Within PBE+D3(BJ), a freestanding sheet of monoclinic Pt3S2Se4 in C2/m (2 layers thick) is found to have an ionization energy of 5.01 eV.
The (100) surface of HgMg2SeTe2 in Imm2 (4.5 Å film) was studied in GGA-PBE, where its ionization energy equals 5.54 eV.
the orthorhombic GaAl4As5 (100) surface in Imm2 (t_film = 8.1 Å) was studied in RPBE, where its ionization energy equals 5.12 eV.
the 4H-carborundum (10-10) surface in P6_3mc (d_slab = 5.3 Å, hydrogen termination) was studied in GGA-PBE, where its ionization energy equals 5.11 eV.
the α-sodium vanadium trioxide (001) surface in C2/c (t_film = 11.2 Å) was studied in LDA, where its ionization energy equals 7.18 eV.
Within PBE+D3(BJ), a sheet of Ga2SeS in P3m1 (2 layers) (remark: doubtful) is found to have an ionization energy of 5.95 eV.
Within PBE+D3(BJ), a freestanding sheet of bulk Janus 3R-MoSSe (1 monolayer) (remark: doubtful) is found to have an ionization energy of 5.24 eV.
A freestanding sheet of rhombohedral Bi2SSeTe in R3m (2 layers thick) was studied in PBE+D3(BJ) (remark: doubtful), where its ionization energy equals 5.79 eV.
A freestanding sheet of rhombohedral ZrNCl (zirconium chloronitride) in R-3m (2 layers thick) was studied in r²SCAN+rVV10, where its ionization energy equals 6.86 eV.
The (001) surface of rutile GeO2 in P42/mnm (4.4 Å film) was studied in HSE06@PBE, where its ionization energy equals 8.38 eV.
Within GGA-PBE, the tetragonal CsMoFeP2 (100) surface in I-4m2 (t_film = 3.9 Å) (remark: doubtful) is found to have an ionization energy of 3.74 eV.
Within vdW-DF-C09, a (110)-cut slab of VPtSi (roughly 8 angstroms thick, using the ordered phase's crystallographic axes, outermost silicon atoms replaced by lead) is found to have an ionization energy of 4.30 eV.